Task: estimate the HSE06 result for a V_O + NH complex near the a-Al2O3/a-InGaZnO4 interface (6.4 Å into the amorphous InGaZnO4 from interface 1) (remark: one site in one model; a metastable level; the glass itself may hold the carrier; the passivant doesn't stay bonded at the defect; includes a wider rearrangement of the stack; an unsure charge correction; its depth differs with its charge; this method missed its lab check).
Answer: (+2/+1) charge transition level above the VBM of amorphous InGaZnO4 2.55 eV

Task: estimate the HSE06 result for Ga_i at the a-SiO2/a-InGaZnO4 interface (model no. 2) (0.5 Å into the amorphous InGaZnO4 from interface 2, bonded to 5 O at charge +3, bonded to 1 In + 3 O at charge +1) (remark: one site in one model; one charge is only metastable; includes a wider rearrangement of the stack; the defect moves or rebonds away from this site; not converged with the cell's size; its depth differs with its charge; this method missed its lab check).
Answer: (+3/+2) charge transition level above the VBM of amorphous InGaZnO4 3.82 eV, trap depth below the conduction band of amorphous InGaZnO4, +3/+2 transition -1.20 eV, (+3/+2) charge transition level above the VBM of amorphous SiO2 4.55 eV and trap depth below the conduction band of amorphous SiO2, +3/+2 transition 2.92 eV

Q: What does HSE06 give for O-site C near the a-HfO2/a-InGaZnO4 interface (1.0 Å into the amorphous InGaZnO4 from interface 2) (remark: one site in one model; one charge is only metastable; includes a wider rearrangement of the stack; this method missed its lab check)?
A: The (+4/+3) charge transition level above the VBM of amorphous InGaZnO4 is 4.43 eV.